DFT results

| Compound | Space group | Case | Theory | Remark | Result |
|---|---|---|---|---|---|
| hexagonal Nb$_{2}$CN | P6$_{3}$/mmc | spin-orbit: if heavy | r2SCAN with the coupling to phonons | - | Sommerfeld constant from r2SCAN with any spin-orbit coupling correction included 4.49 mJ/(mol K²) |
| Cu6Cd3Sb4Se12 | R3 | temperature: 300 | r2SCAN | - | κ$_{L}$ along the highest-κ direction at 300 K (r2SCAN, BTE) 1.82 W m⁻¹ K⁻¹; isotopically pure average lattice thermal conductivity at 300 K (r2SCAN, BTE) 1.81 W m⁻¹ K⁻¹; r2SCAN BTE 4ph share of heat-carrying phonon scattering at T = 300 K 13.2 %; phonon mean free path at which the normalized cumulative κ$_{L}$ reaches 0.5 (BTE with r2SCAN, T = 300 K) 94.5 nm; lattice thermal conductivity κ$_{a}$ at 300 K from r2SCAN BTE calculations 1.82 W m⁻¹ K⁻¹; BTE-calculated b-direction phonon thermal conductivity κ$_{ph}$ at 300 K in r2SCAN 1.82 W m⁻¹ K⁻¹ |
| trigonal AlGe$_{2}$Si$_{2}$As | P3m1 | (01$\bar{1}$3) facet | r2SCAN | may be polar | E$_{surf}$ 1.37 J/m^2 |
| orthorhombic SiTeSe | I2$_{1}$2$_{1}$2$_{1}$ | - | r2SCAN+rVV10 | - | mass density 4.41 g/cm^3; E$_{hull}$ (compound itself excluded from the hull) 18 meV/atom; cohesive energy (E$_{coh}$) 3.62 eV atom⁻¹ |